| compound | space group | case | method | remark | result |
|---|---|---|---|---|---|
| gas-phase ligand-exchange reaction In(C2H5)Cl2 + Zn(C2H5)2 → In(C2H5)2Cl + Zn(C2H5)Cl | - | - | ωB97X-D3(BJ) | - | reaction entropy ΔSr (298 K, 1 bar) -2.7 J/(mol K); reaction zero-point energy change ΔE_ZPE 1.7 kJ mol⁻¹ |
| β-silicon carbide | - | substitutional nickel impurity at the silicon site (Ni_Si), 3C polytype, charge 0, spin 1, about Cs symmetry, nucleus: C with 4 Si at 1.88 to 1.89 Å, 4.76 Å from the atom with the most spin, mean of 2 alike | r²SCAN on HSE06 geometries | in a test radical the isotropic part was over 25% off the all-electron value | isotropic ¹³C hyperfine coupling constant 6.24 MHz; b(¹³C) (where A∥ = a + 2b) 1.20 MHz |
| ordered Hf0.5Zr0.5O2 | Pc | substitutional strontium impurity at the hafnium site (Sr_Hf), polar orthorhombic phase, Hf and Zr in alternate (001) planes, charge -1, spin 1/2, about C1 symmetry, nucleus: O with 1 O at 2.08 Å, 2 Zr at 2.19 to 2.35 Å and 2 Hf at 2.20 to 2.25 Å, 2.08 Å from the atom with the most spin | HSE06 hybrid DFT | this charge is never the stable one | ¹⁷O principal hyperfine coupling constant (smallest in magnitude) -16.4 MHz; intermediate-magnitude principal value of the ¹⁷O hyperfine tensor -16.8 MHz; ¹⁷O principal hyperfine coupling constant (largest in magnitude) -193 MHz; A_iso^core(¹⁷O) 50.2 MHz |
| a-HfO2 functionalized with OH at 6.7 groups/nm² | - | surface Hf atom (bonded to 5 O; 3.1 Å below the adsorbate-free surface's top heavy atom) beside reacted SiH2 (turned into H3OSi (with OH from the slab, on O)), coverage 0.84 × 10¹⁴ cm⁻² | r²SCAN ΔSCF on r²SCAN+rVV10 geometries | its lab check passed, but had no case like this; one small patch, and a learned potential made the glass; other products may be lower; less sure, as electrons probably drifted into a level that the hole pulls down; less sure for a transition metal in a compound | Hf 4f7/2 chemical shift referenced to the substrate's own Hf 4f7/2 line -0.33 eV; Hf 4f7/2 final-state shift vs. the substrate line -0.42 eV |
| bare anatase TiO2(101) | - | O atom (bonded to H and C; donating an H bond to O) of intact adsorbed CF3COOH, coverage 0.86 per nm² | HSE06 ΔSCF on r²SCAN+rVV10 geometries | not checked against measurements | ΔEB(O 1s) referenced to gas-phase CF3COOH (O bonded to H and C) -2.23 eV |
| RuO2 | P42/mnm | cleavage on the (110) plane, rutile-type structure, cut between atomic planes 0.70 Å apart, with O outermost on both sides | r2SCAN meta-GGA | alternating moments, which are left out, would lower it | tensile stress across the cleavage plane when rigidly opened by 0.15 Å 23.5 GPa; tensile stress across the cleavage plane when rigidly opened by 0.3 Å 30.9 GPa; tensile stress across the cleavage plane when rigidly opened by 0.36 Å 31.4 GPa; tensile stress across the cleavage plane when rigidly opened by 0.45 Å 30.6 GPa; tensile stress across the cleavage plane when rigidly opened by 0.6 Å 27.1 GPa; tensile stress across the cleavage plane when rigidly opened by 0.8 Å 21.3 GPa |
| bilayer of GaSe-type Ga2SeTe (Se-Ga-Ga-Te from the bottom) on SnSe2 in AbC AccA stacking | - | stacking notation starts at the bottom, capitals mark anions, common in-plane lattice imposed on the layers | rev-vdW-DF2 with spin-orbit coupling | not checked against measurements; rough, as the gap is nearly or fully closed; a negative gap means that bands overlap | calculated band gap -0.04 eV |
| α-germanium | - | indium–phosphorus defect pair (In_Ge–P_Ge), at the measured lattice, charge 0, atom: P with 3 Ge at 2.39 Å and 1 In at 2.56 Å, part of the defect | HSE06 ΔSCF on r²SCAN geometries | such values missed their lab check, which had only other elements; one k-point can split like atoms by about 0.3 eV | P 2p XPS chemical shift vs. P on the Ge site (q = +1) -0.62 eV |
| Re(0001) with 1.0 O per nm² on its terrace | - | etch step *Re + *O → ReO(g) (the Re is an adatom, and takes O from the terrace), 1.05 nm² cell | RPBE//r²SCAN+rVV10 | not checked against measurements | Ea 1.44 eV; ETS − E_products(ads) 0.58 eV |
| cubic rhodium | Fm-3m | self-supporting film (orientation (110), thickness 1.21 nm), 9 atomic planes, ordered array of 9.8 N adatoms per nm² on the upper surface, at 300 K, current flow in the [001] direction | PBEsol on rescaled r²SCAN geometries | not checked against measurements; functionals differ widely on its moments | width-normalised Sharvin conductance GSh/W 17.4 G₀/nm; ballistic electrical conductance divided by cross-section area 1.12 ×10¹⁵ S/m²; per-area ballistic conductance ratio (G/A)/(G/A)_bulk 0.470; conductivity ratio σ/σ_bulk assuming equal, constant relaxation times 0.198; ballistic conductance ratio G/G_clean (same crystallographic direction) 0.694 |
| initially clean Si(111)-(2×2) adatom–rest-atom surface after adsorption of 3.9 Cl atoms per nm² | - | reaction Cl(g) → Cl(surface), surface area of 1.53 nm² per cell | RPBE//r²SCAN+rVV10 | r2SCAN+rVV10 missed its lab check on metals | ΔEr averaged over coverage from 0 to this value -3.67 eV |
| amorphous gallium zinc oxide with an atomic Ga:Zn ratio of 1:2 | - | O atom (bonded to 3 Ga; 3.14 Å from the defect) at an O vacancy holding one H (charge -1; as H on metal; the missing O was bonded to 2 Ga and 1 Zn; nearest metals Zn at 1.8 Å, Ga at 1.9 Å, Ga at 2.1 Å, Zn at 2.7 Å and Ga at 3.4 Å) | r2SCAN meta-GGA | such values missed their lab check; a learned potential made the glass; metals trap two of the electrons, and in HSE06 such forms are almost never as stable as charge +1 | ¹⁷O QCC (C_Q) 5.37 MHz; ηQ 0.13 |
| V-substituted 4H-SiC (P63mc, 2.78% of C atoms replaced, dopant density 1.3×10²¹ cm⁻³) | - | dopants neutral and periodically repeated, site with 4 Si nearest neighbours (hexagonal), cell held at the undoped r2SCAN lattice, Wyckoff site symmetry m, SOC off | HSE06 on r²SCAN geometries | not checked against measurements; another form is close in energy, and other methods may prefer it | calculated mean energy of the third-lowest minority-spin impurity band in the gap (above the valence band edge) 1.84 eV; calculated bottom of the third-lowest minority-spin impurity band in the gap (above the valence band edge) 1.72 eV; calculated top of the third-lowest minority-spin impurity band in the gap (above the valence band edge) 1.90 eV; filling of the third-lowest minority-spin impurity band in the gap 100 %; share on V of the third-lowest minority-spin impurity band in the gap 59 %; share on V's neighbors of the third-lowest minority-spin impurity band in the gap 14 % |
| cassiterite (tin dioxide) | - | substitutional vanadium impurity at the tin site, charge 0, spin 1/2, about D2h symmetry, nucleus: Sn with 6 O at 2.05 to 2.10 Å, 3.69 Å from the atom with the most spin, mean of 4 alike | r²SCAN on HSE06 geometries | the isotropic part lacks core polarization | Fermi contact term of the ¹¹⁹Sn hyperfine interaction -23.8 MHz; anisotropic ¹¹⁹Sn hyperfine coupling constant b (A∥ = a + 2b) -0.56 MHz |
| tungsten | Im-3m | ordered substitutional alloy with In occupying 1/16 of the W sites, uncharged W15In ordered cell, symmetry Pm-3m, pulled along [100] under uniaxial stress | r2SCAN meta-GGA | not checked against measurements; earlier instabilities weren't tested | ideal tensile strength (ITS, first local maximum in true stress) 24.5 GPa; engineering strain corresponding to the ideal tensile strength 18.1 %; Δσ_ideal/σ_ideal(pure host) -24.3 % |
| RuSi | Pm-3m | dissolved Hf, rich limits set by the pure elements or spontaneous vacancies, ignoring other compounds | RPBE on r²SCAN geometries | the same calculation in r2SCAN missed its lab check; may not be converged with the cell's size; this route is in doubt | activation energy for Ru-vacancy-mediated diffusion at equilibrium under Ru-rich conditions, referenced to the most stable site 5.93 eV; equilibrium Ea for Ru-vacancy-assisted diffusion from the ground-state site, Si-rich 4.51 eV |
| interstitial H in amorphous In2O3 (in cells of 150 atoms) | - | 150-atom model no. 6 | r2SCAN meta-GGA | a learned potential made the glass; not checked against measurements | mean energy over all O sites relative to the most stable form found, charge +1 0.99 eV; standard deviation of the energy distribution over all O sites, +1 charge state 0.38 eV |
| Aurivillius-phase strontium bismuth tantalate | Cmc2_1 | substitutional ruthenium impurity at the bismuth site (Ru_Bi) | r²SCAN with HSE06 band edges | less sure for a partly filled d or f shell; a charge may not be stable; the host's gap is unsure | (+4/+3) transition level above the valence band 1.16 eV; (+4/+3) transition level below the conduction band 2.61 eV; (+3/+2) triple donor level above the valence band 1.35 eV; (+3/+2) triple donor level below the conduction band 2.42 eV |
| wurtzite AlN | P63mc | Be on Al's site next to Sc on Al's site, charge 0, spin 1/2, about C1 symmetry, nucleus: N with 4 Al at 1.89 to 1.90 Å, 2.87 Å from the atom with the most spin | r²SCAN on HSE06 geometries | - | e²Qq/h (¹⁴N) 0.20 MHz; N↑ − N↓ in the atom's Voronoi cell 0.050 electrons |
| Ti-for-Al substitution at the coincidence-site-lattice interface of θ-CuAl2(001) (Al-terminated) and TiN(001) | - | interfacial solute density of one atom per 0.72 nm², 1:4 surface cells in coincidence at 0°, TiN side strained by 0.3% and 0.3% | RPBE | the same calculation in r2SCAN missed its lab check; an idealized interface, with no sites tried inside the TiN | ΔW_sep per solute atom (Rice-Wang), solute on the CuAl2 fracture surface, negative for embrittlement 0.30 eV |
| pristine (-111) facet of monoclinic-phase ZrO2 | - | ordered monolayer of the phosphonic acid C12H11O3P (R-PO(OH)2 → RPO3H* + H*, R = biphenyl-4-yl, H* on a surface anion), surface density 2.25 molecules per nm², 1 in each cell | rev-vdW-DF2 | this kind of calculation missed its lab check; such tilts were far too large; protons moved, so the layer isn't quite the equation's product | chain tilt angle from the surface normal 13 ° |
| amorphous indium zinc oxide with an atomic In:Zn ratio of 1:2 | - | O atom (of a hydroxyl; neighbours Zn at 1.96 Å (which has 5 O), Zn at 2.02 Å (4 O), Zn at 2.03 Å (4 O); H at 0.968 Å; 0.97 Å from the defect) at interstitial H (charge +1; as a hydroxyl; nearest metals Zn at 2.5 Å, Zn at 2.6 Å, Zn at 2.6 Å, Zn at 2.7 Å and Zn at 2.9 Å), broadening of 1 eV, energy axis shifted so the ZnO peak matches experiment | r²SCAN with half a core hole | such values missed their lab check; a learned potential made the glass | O K-edge absorption onset at a cross section of 0.25 Mb 534.15 eV; intensity-weighted mean energy of the O K-edge absorption (528–548 eV) 540.61 eV; location of the 1st of 3 maxima in the O K-edge absorption cross-section 538.9 eV; energy position of oxygen K-edge XANES peak 2 of 3 544.0 eV; hν at O K-edge XAS peak 3 of 3 545.9 eV |
| SiH3SiHSiH3 adsorbed on Si-terminated tetragonal MoSi2(112) precovered with 3.6 (Cp) per nm² | - | 1.65 nm² cell | optB88-vdW//rev-vdW-DF2 | the same calculation in rev-vdW-DF2 missed its lab check on clean surfaces; the layer rearranges into a higher form than its reference, and a lower one may exist; the search may have missed a lower arrangement of the layer | formation energy with SiH4(g) and H2(g) as reference states 0.15 eV |
| oxidative addition IrH(PF3)3(g) + NH3(g) → IrH2(NH2)(PF3)3(g) | - | - | transition-state theory with Eckart tunneling on r²SCAN-D4//ωB97X-D3(BJ) | the same calculation in ωB97M-V missed its lab check on rates; in ωB97M-V at 300 °C it's limited by the product's own Gibbs energy, so only an upper bound; a species has a lower, rearranged form; needs a change of spin, so may be far slower; may be far slower at low pressure; strong spin-orbit coupling is left out; the path may end in a higher isomer of the product; a species is a high-lying triplet, not what would really form | base-10 logarithm of the bimolecular rate constant in cm³ molecule⁻¹ s⁻¹ for the singlet path at 100 °C in the high-pressure limit -41.2; base-10 logarithm of the bimolecular rate constant in cm³ molecule⁻¹ s⁻¹ for the singlet path at 200 °C in the high-pressure limit -35.2; base-10 logarithm of the bimolecular rate constant in cm³ molecule⁻¹ s⁻¹ for the singlet path at 300 °C in the high-pressure limit -31.2; base-10 logarithm of the bimolecular rate constant in cm³ molecule⁻¹ s⁻¹ for the singlet path at 400 °C in the high-pressure limit -28.4 |